Calculated properties

| crystal | space group | system | theory | remark | result |
|---|---|---|---|---|---|
| La<sub>2</sub>O<sub>2</sub>Te (103) grown on LuNiSb (110) | - | - | r2SCAN+rVV10 with HSE06 band edges | - | valence band offset (La<sub>2</sub>O<sub>2</sub>Te relative to LuNiSb) -1.24 eV; conduction band offset (La<sub>2</sub>O<sub>2</sub>Te relative to LuNiSb) 1.04 eV |
| NbSe<sub>3</sub> (001)/Gd<sub>2</sub>Ti<sub>2</sub>O<sub>7</sub> (110) interface | - | - | r2SCAN+rVV10 with HSE06 band edges | this method failed a lab check: a barrier's change between two metals on one substrate; 4f levels left out | E<sub>c</sub> − E<sub>F</sub> at the interface 0.477 eV; E<sub>F</sub> − E<sub>v</sub> at the interface 4.01 eV |
| Ba<sub>3</sub>Nb<sub>2</sub>O<sub>8</sub> (01-12) grown on CaMoO<sub>4</sub> (101) | - | - | r2SCAN+rVV10 with HSE06 band edges | - | valence band offset (Ba<sub>3</sub>Nb<sub>2</sub>O<sub>8</sub> relative to CaMoO<sub>4</sub>) -0.0905 eV; conduction band offset (Ba<sub>3</sub>Nb<sub>2</sub>O<sub>8</sub> relative to CaMoO<sub>4</sub>) 1.28 eV |
| CuGaO<sub>2</sub> (11-20)/WSe<sub>2</sub> (0001) | - | - | r2SCAN+rVV10 | - | work of separation W<sub>sep</sub> 0.469 J/m^2; shortest distance across the interface 2.96 Å; interface dipole potential step ΔV 0.314 eV |
| LuNiAl(20-21) slab | P-62m, no. 189 | nonmagnetic calculation | DFT-r2SCAN | - | surface energy γ 1.6 J/m^2 |
| Zr3GeO8 | I-42m | - | DFT-r2SCAN | - | calculated band gap 4.6 eV |
| Pm-3m LaPd3(100) on Cmcm SnSe(010) | - | - | r2SCAN+rVV10 with HSE06 band edges | this method failed a lab check: a barrier's change between two metals on one substrate | E<sub>c</sub> − E<sub>F</sub> at the interface -0.0766 eV; E<sub>F</sub> − E<sub>v</sub> at the interface 0.566 eV |
| Ni (100)/Ba<sub>3</sub>GeO (010) | - | - | r2SCAN+rVV10 | - | shortest distance across the interface 1.96 Å; interface dipole potential step ΔV 2.60 eV |
| TlInSe<sub>2</sub> (211)/LiRhO<sub>2</sub> (10-14) | - | - | r2SCAN+rVV10 | - | work of separation W<sub>sep</sub> 1.04 J/m^2; shortest distance across the interface 2.14 Å; interface dipole potential step ΔV 0.0391 eV |
| cubic TaN (100)/tetragonal BaTiO<sub>3</sub> (100) interface | - | - | r2SCAN+rVV10 with HSE06 band edges | this method failed a lab check: a barrier's change between two metals on one substrate | E<sub>c</sub> − E<sub>F</sub> at the interface 0.00350 eV; E<sub>F</sub> − E<sub>v</sub> at the interface 3.28 eV |
| In (110)/Pd<sub>7</sub>Se<sub>2</sub> (10-1) | - | - | r2SCAN+rVV10 | - | work of separation W<sub>sep</sub> 2.62 J/m^2; shortest distance across the interface 2.61 Å; work function of In minus that of Pd<sub>7</sub>Se<sub>2</sub> -0.914 eV |
| MgI<sub>2</sub> (0001) grown on Si (111) | - | - | r2SCAN+rVV10 with HSE06 band edges | - | valence band offset (MgI<sub>2</sub> relative to Si) -1.91 eV; conduction band offset (MgI<sub>2</sub> relative to Si) 1.12 eV |
| film of Ni (111) on polar orthorhombic hafnia-structured HfO<sub>2</sub> (110) | - | - | r2SCAN+rVV10 | this method failed a lab check: a work of adhesion's change between two substrates | work of separation W<sub>sep</sub> 1.89 J/m^2; work of adhesion W<sub>ad</sub> (at most 2γ_metal) 1.89 J/m^2; Young's contact angle 104 deg |
| Sr<sub>2</sub>NI (10-14)/Ag<sub>2</sub>SiO<sub>3</sub> (011) | - | - | r2SCAN+rVV10 | - | work of separation W<sub>sep</sub> 1.42 J/m^2; shortest distance across the interface 2.02 Å; interface dipole potential step ΔV -0.424 eV |
| PtTe contact to 1L-Bi<sub>2</sub>Te<sub>3</sub> | - | - | r2SCAN+rVV10 | - | energy per unit area to separate the interface into unrelaxed slabs 0.306 J/m^2; vertical separation d<sub>z</sub> at the interface 3.47 Å; work function Φ of the contact 4.69 eV; sheet-induced vacuum level shift 0.0321 eV |
| trigonal La<sub>2</sub>O<sub>3</sub> (0001)/SrWO<sub>4</sub> (112) | - | - | r2SCAN+rVV10 | - | work of separation W<sub>sep</sub> 1.19 J/m^2; shortest distance across the interface 2.15 Å; interface dipole potential step ΔV -0.717 eV |
| β-Ga<sub>2</sub>O<sub>3</sub>–β-(Al<sub>x</sub>Ga<sub>1−x</sub>)<sub>2</sub>O<sub>3</sub> (x = 0.625) heterointerface, coherently strained to (001)-oriented β-AlIn<sub>0.25</sub>Ga<sub>0.75</sub>O<sub>3</sub> | - | - | a dielectric-dependent hybrid + SOC | this method failed a lab check: barrier for holes | valence band offset (β-Ga<sub>2</sub>O<sub>3</sub> relative to β-Al<sub>1.25</sub>Ga<sub>0.75</sub>O<sub>3</sub>) 0.195 eV |
| Pm-3m NiAl(110) on Fm-3m TaN(100) | - | - | r2SCAN+rVV10 | - | work of separation W<sub>sep</sub> 2.35 J/m^2; shortest distance across the interface 2.07 Å; work function of NiAl minus that of TaN 1.73 eV |
| YSb (100)/Au (100) | - | - | r2SCAN+rVV10 | - | work of separation W<sub>sep</sub> 1.74 J/m^2; shortest distance across the interface 2.65 Å; work function of YSb minus that of Au -1.05 eV |
| HfS<sub>2</sub> (0001)/hexagonal CdSe (10-10) | - | - | r2SCAN+rVV10 | - | work of separation W<sub>sep</sub> 0.213 J/m^2; shortest distance across the interface 3.11 Å; interface dipole potential step ΔV -0.122 eV |
| TiSi (210)/α-W (100) | - | - | r2SCAN+rVV10 | - | work of separation W<sub>sep</sub> 4.31 J/m^2; shortest distance across the interface 2.39 Å; work function of TiSi minus that of W 0.0230 eV |
| Mo<sub>x</sub>W<sub>1−x</sub>Te<sub>2</sub> (x = 0.75)/ZrNCl heterobilayer | - | - | r2SCAN+rVV10 | - | E<sub>b</sub> 14.0 meV/Å²; interfacial distance 3.59 Å; potential step due to the interface dipole 0.106 eV |
| Na<sub>2</sub>HgO<sub>2</sub> (001) grown on ZnO (10-10) | - | - | r2SCAN+rVV10 with HSE06 band edges | - | valence band offset (Na<sub>2</sub>HgO<sub>2</sub> relative to ZnO) 0.184 eV; conduction band offset (Na<sub>2</sub>HgO<sub>2</sub> relative to ZnO) 0.453 eV |
| P42/mnm ZnF2(110) on I-42d CdGeAs2(101) | - | - | r2SCAN+rVV10 with HSE06 band edges | - | valence band offset (ZnF<sub>2</sub> relative to CdGeAs<sub>2</sub>) -4.93 eV; conduction band offset (ZnF<sub>2</sub> relative to CdGeAs<sub>2</sub>) 0.768 eV |